## single interstitial Mo atom in a-ZrO₂, charge +2, Fermi level at mid-gap, mean over cells' lowest sites
PBEsol on r2SCAN geometries results
remark: not checked against measurements; a learned potential made the glass; charge or spin leaves the guest in some cells
incorporation energy with respect to bulk Mo: 1.01 eV
insertion energy relative to an isolated Mo atom: -6.11 eV

## MgAl₂O₄ (Fd-3m, no. 227), spinel structure, in tension along [110], other stresses relaxed
r2SCAN meta-GGA results
remark: not checked against measurements; in r2SCAN an instability sets in before the peak
engineering strain corresponding to the ideal tensile strength: 32.5 %

## clean (111) surface of rhodium, surface Rh atom (bonded to H and 9 Rh, and to N of the adsorbate; 0.2 Å above the adsorbate-free surface's top heavy atom) beside the adsorbed product of the step NH3 → NH2* + H* (NH3 dissociates at a bond to H), coverage 1.01 per nm²
r2SCAN+rVV10 results
remark: the product may have lower forms
interatomic distance between bonded Rh and H atoms: 1.83 Å
shortest Rh–Rh bond: 2.63 Å
largest bonded Rh–Rh distance: 2.79 Å
Rh(surface)-N(adsorbate) bond distance: 2.06 Å

## step WOF₄* + Si* → WOF₃* + SiF* on Si-terminated tetragonal WSi₂(112) at a pre-existing Si coverage of 14.5 per nm², 1.24 nm² cell
harmonic transition-state theory on rev-vdW-DF2 results
remark: this method missed its lab check on clean surfaces' barriers; an adsorbed state may be short-lived; the surface itself rearranges; the layer rearranges into a higher form than its reference, and a lower one may exist; the search may have missed a lower arrangement of the layer; may be too fast, as any rise to the separated fragments isn't counted
log10(kf/s⁻¹) at 200 °C, per site at unit coverages: 2.5
log10(kf/s⁻¹) at 300 °C, per site at unit coverages: 4.3
log10(kf/s⁻¹) at 400 °C, per site at unit coverages: 5.6

## Ge(111), with one H on each top Ge atom, etch step I(g) → I (on its neighbour Ge), with the surface's Ge-Ge (the named bond) parted, which frees GeI3 (the first reaction of I• near the Ge-Ge back bond of (*Ge)GeI3), 1.25 nm² cell
r2SCAN+rVV10 results
remark: this method missed its lab check on barriers; a barrierless path may exist; a lower path may exist; another bond may react more easily; semilocal DFT tends to lower or remove radicals' barriers
reaction barrier with respect to the adsorbed reactant: 0.75 eV
reverse activation barrier, Ea,rev: 1.32 eV

## 4H-SiC (P63mc), F on C's site next to Ge on Si's site, 4H polytype, charge -1, on the C site with 4 Si at 1.88 to 1.90 Å and the Si site with 4 C at 1.88 to 1.89 Å, atom: Si with 3 C at 1.85 Å and 3 Si at 2.50 to 2.52 Å, 2.5 Å from the defect
r2SCAN ΔSCF results
remark: such values missed their lab check; the frozen core may make Si's shifts 10 to 20% too large
Si 2p BE shift referenced to the same crystallographic site in the pristine host: -1.51 eV
Si 2p XPS chemical shift vs. the mean of all silicon sites in the defect-free crystal: -1.49 eV
initial-state term of ΔEB(Si 2p) (defective minus perfect crystal, same site): -1.05 eV
ΔEB(Si 2p) due to final-state effects (vs. the same site in the pristine host): -0.46 eV

## AlH(CH₃)₂* dissociation to Al(CH₃)₂* and H* on the Al/Ni-terminated NiAl(110) surface at a preadsorbed CH₃ coverage of 7.5 nm⁻², 0.94 nm² cell
rev-vdW-DF2 results
remark: this method missed its lab check on clean surfaces' barriers; the layer rearranges into a higher form than its reference, and a lower one may exist; an adsorbed state may be short-lived; the layer rearranges into a lower form than its reference; the layer has a lower arrangement that the search missed; counts from the reactant's rearranged layer; the top may be too high, as its layer is in a higher form than the reactant's
transition-state energy relative to the separately adsorbed products: 0.29 eV

## aqueous etch step in which H₃PO₄ plus H₃O⁺ breaks the Si-O bond of Si(OH)F₂-OH, 3 further explicit waters, etchant at 1 mol/L, its parts already together, associative path
ωB97M-V/C-PCM//B3LYP-D4 results
remark: this method missed its lab check
G_rel of the reactant complex (RC) at 25 °C, with the infinitely separated reactants set to zero: 40.0 kJ/mol
free energy of the Si–O bond-forming transition state TS1 relative to the isolated reactants at 25 °C: 54.8 kJ/mol
relative Gibbs energy of intermediate 1 (adduct, 25 °C, separated reactants = 0): 32.4 kJ/mol
Gibbs energy ΔG of transition state 2 (transfer of hydrogen) relative to the infinitely separated reactants at 25 °C: 55.1 kJ/mol
ΔG of the second intermediate vs. separated reactants (adduct, 25 °C): 49.4 kJ/mol
free energy at 25 °C of the third activated complex (cleavage of the Si-O bond) with the separated reactants taken as zero: 50.2 kJ/mol

## β-Si₃N₄ (P6₃/m, no. 176), C-Al pair (C_Si–Al_Si), net spin 1 μB at charge 0 and 0 μB at charge -1, in a metastable form at charge 0
HSE06 hybrid DFT results
remark: such values missed their lab check
effective phonon frequency ħΩ for charge state 0 in the 0/-1 configuration coordinate diagram: 61 meV
lattice relaxation energy in charge state -1, starting from the relaxed structure of charge state 0: 0.92 eV
Huang–Rhys S of the final charge state -1 after a vertical transition at the geometry of charge state 0: 12
effective phonon frequency ħΩ for charge state -1 in the 0/-1 configuration coordinate diagram: 72 meV
emission FWHM at 0 K for electron capture in charge state 0: 0.66 eV

## V₂N (P-31m, no. 162), interstitial B (Bᵢ) diffusion, at the highest saddle for diffusion in three dimensions, B next to 6 V, host N displaced off the lattice sites
r2SCAN meta-GGA results
B vibrational energy ħω (lowest of three modes, frozen host lattice): 84 meV
ħω_2 of B in the frozen host (ω1 ≤ ω2 ≤ ω3): 87 meV
highest of the three localised-mode energies of boron (frozen host): 93 meV

## zincblende ZnS (F-43m, no. 216), Zn-site Ni (Ni_Zn), in its lowest form at each charge
r2SCAN meta-GGA results
remark: not checked against measurements
trap level Et − Ev (-1/0): 1.86 eV
pressure coefficient of the (0/-1) charge transition level with respect to the valence band edge: -19 meV/GPa
pressure dependence of the (0/-1) level depth below EC, d(EC − ET)/dP: 77 meV/GPa
experiment: ZnS (phase not stated): defect level above the valence band = 2.48 eV (for Ni, single acceptor (0/-))

## splitting of adsorbed SiHCl₃ into adsorbed SiCl₃ and one hydrogen adatom on Si-terminated TaSi₂(10-12) with silicon predeposited at an areal density of 11.8 atoms/nm², 1.53 nm² cell
rev-vdW-DF2 results
length of the breaking Si-H bond in the transition state: 1.63 Å
TS imaginary mode frequency with a frozen slab (absolute value): 50 cm⁻¹
transition-state net Bader charge of the adsorbate: -0.37 e
ZPE correction to Ea,fwd: -0.07 eV

## interstitial O near the interface of HfO2 on Ge(001), 0.5 Å into the Ge from interface 1, the upper (001) face of Ge against HfO2, bonded to 2 Ge at charge +2, bonded to 1 Ge + 1 Hf at charge -2
HSE06 hybrid DFT results
remark: one site in one model; one charge is only metastable; includes a wider rearrangement of the stack; not converged with the cell's size; this method missed its lab check; includes rebonding
mass-weighted structural difference between the equilibrium geometries in charge states +2 and +1: 21.3 amu^½ Å

## surface SiH₃N(CH₃)₂ splitting into N(CH₃)₂ and SiH₃, all adsorbed, on Ni/Si-terminated NiSi(111) precovered with 1.9 acac per nm², 1.54 nm² cell, acac: acetylacetonate
optB88-vdW//rev-vdW-DF2 results
remark: the same calculation in rev-vdW-DF2 missed its lab check on clean surfaces' barriers; an adsorbed state may be short-lived; no saddle, and the path may rise further
activation energy along the proposed path, from the adsorbed reactant: 0.48 eV

## single S atom inserted into amorphous TiN, in one cell, at the most stable site, with nearby atoms Ti 2.39, Ti 2.50, Ti 2.53, Ti 2.55, Ti 2.62, Ti 2.71 Å away
r2SCAN meta-GGA results
remark: a most stable site has a host atom moved to another place, and a lower one may have been missed; a learned potential made the glass
Bader effective charge of S: -1.32 e
estimated partial volume per S atom: 8.3 Å3
max. host atom displacement (N moves most): 4.78 Å

## GaAs, S-As pair (S_As–As_Ga), in its lowest form at each charge
DD-r2SCAN results
lowest principal value of the elastic dipole tensor for q = +1, EF = E_VBM (positive = expansive): -2.6 eV
intermediate principal value of the elastic dipole tensor (positive = expansive) for charge state +1, Fermi level at the VBM: -2.6 eV
highest principal component of the elastic dipole tensor, P_max (charge state +1, Fermi level at the valence band maximum, positive for expansion of the host): 13.0 eV

## rutile TiO₂, Ti-site Co (Co_Ti), net spin 4 μB at charge -1 and 3 μB at charge -2
r2SCAN meta-GGA results
remark: the spin is unsure; a lower electronic state was found; depends on the cell's size; the host also self-traps holes; from an extrapolated curve; such barriers missed their lab check, and real ones can be far lower
classical hole-capture energy barrier from the crossing of the configuration-coordinate curves, initial charge -2: 0.03 eV

## (101)-oriented α-cristobalite SiO₂ with a single-silanol surface concentration of 4.9 × 10¹⁴ cm⁻², C atom (in C10H28GeO2SbSi2; bonded to 3 H and Si; one of 6 alike) of the adsorbed product of the step O-Ge(OEt)3* + Sb(SiMe3)3 → O-Ge(OEt)2(Sb(SiMe3)2)* + SiMe3(OEt) (earlier: Ge(OEt)4 binds at O-H and loses OEt as EtOH), coverage 0.61 per nm²
PBEsol ΔSCF on r2SCAN+rVV10 geometries results
remark: its lab check passed, but had no case like this; the product may have lower forms; less sure, as electrons probably drifted into a level that the hole pulls down
C 1s binding energy (referenced to the vacuum level of the adsorbate-free surface, calibrated to one measured line): 289.70 eV

## baddeleyite (ZrO₂), Zr-site Fe (Fe_Zr), charge -1, 5 unpaired electrons, no free-carrier scattering, averaged over directions
PBEsol (partly with r2SCAN force constants) + T-matrix and Boltzmann transport results
remark: the same calculation in r2SCAN missed its lab check on dopants that give free carriers; the defect's scattering is probably a little low; leaves out scattering by the defect's spin or reorientation; the host's anharmonic force constants fit less well than usual
κ_lat(300 K) at a defect concentration of 1×10¹⁷ cm⁻³: 10.7 W m⁻¹ K⁻¹
κ_lat(300 K) at a defect concentration of 1×10¹⁸ cm⁻³: 10.7 W m⁻¹ K⁻¹
phonon thermal conductivity at 300 K and a defect density of 1 × 10¹⁹ cm⁻³: 10.5 W m⁻¹ K⁻¹
lattice contribution to the thermal conductivity at 300 K with 1 × 10²⁰ defects per cm³: 9.26 W m⁻¹ K⁻¹
phonon thermal conductivity at 300 K and a defect density of 1 × 10²¹ cm⁻³: 5.62 W m⁻¹ K⁻¹

## amorphous Ga-Zn oxide (Ga:Zn = 1:5), Zn atom (bonded to 4 O; to 3 O without the defect; 2.54 Å from the defect) at interstitial H (charge +1; as a hydroxyl; nearest metals Zn at 2.4 Å, Zn at 2.5 Å, Zn at 2.6 Å, Zn at 2.6 Å and Ga at 2.8 Å)
HSE06 on r2SCAN geometries results
remark: such values missed their lab check; a learned potential made the glass
⁶⁷Zn quadrupolar coupling constant C_Q: 28.3 MHz

## the aqueous cleavage of the Si-O bond of Si(CH2Cl)(CH3)2-OSiH3 (a cluster model of a silylated oxide or low-k film) by water, 3 further explicit waters, in pure water, associative path
ωB97M-V/SMD//B3LYP-D4 results
remark: this method missed its lab check
gas-phase electronic contribution to ΔG‡ at 25 °C: 83.5 kJ/mol
continuum solvation contribution to ΔG‡ at 25 °C: 1.0 kJ/mol
ΔZPVE term in ΔG‡ (25 °C): -0.7 kJ/mol
thermal enthalpy term in the activation free energy at 25 °C: -4.5 kJ/mol
−TΔS‡ at 25 °C: 54.8 kJ/mol

## reaction Ru(dmbd)* → Ru* + dmbd* on Al/Ru-terminated RuAl(110), dmbd: 2,3-dimethylbutadiene
optB88-vdW//rev-vdW-DF2 results
remark: this method puts whole depositions too far uphill
energy of reaction with all species adsorbed separately: 0.24 eV

## a-In–Ga–Zn–O with cation ratio In:Ga:Zn = 2:1:2, O vacancy holding one H (charge 0; as H on metal; the missing O was bonded to 2 In and 1 Zn; nearest metals Zn at 1.8 Å, In at 2.2 Å, In at 2.3 Å, Zn at 2.9 Å and Ga at 3.5 Å)
HSE06 on r2SCAN geometries results
remark: not checked against measurements; a learned potential made the glass; it may ionize in a larger cell; this form is never the stable one in HSE06
standard deviation of the full EPR spectrum due to In, Ga and H hyperfine splittings: 271.6 mT
standard deviation of the complete electron paramagnetic resonance line shape from hyperfine coupling to all indium, gallium and hydrogen nuclei but the single largest contributor: 81.6 mT
spin participation number divided by the number of atoms in the cell (N ≈ 160): 0.045

## zircon-type HfSiO₄, H-Si pair (Hᵢ–Si_Hf), charge 0, spin 1/2, about C1 symmetry, nucleus: O with 1 Si at 1.61 Å and 1 Hf at 2.05 Å, 2.47 Å from the atom with the most spin
DD-PBE0 on HSE06 geometries results
remark: this charge is never the stable one
Fermi contact hyperfine coupling a_iso of ¹⁷O: -26.7 MHz
¹⁷O anisotropic HFCC A_aniso (A∥ = A_iso + 2A_aniso): -6.20 MHz
electric quadrupole interaction constant eQV_zz/h of O-17: -3.27 MHz
atomic spin population (Voronoi partitioning): 0.042 electrons